When cubic MoSi in P2_13 (-1.2% (110) biaxial strain) is calculated with PBE, the mass per unit volume is 7.209 g/cm^3, the average nearest-neighbor distance ⟨d_NN⟩ is 2.434 Å, the distance from silicon to the closest atom in its first coordination shell is 2.423 Å, the longest center-to-vertex distance in the Si coordination polyhedron is 3.043 Å and the strain component in the direction normal to (110) is 0.850 %.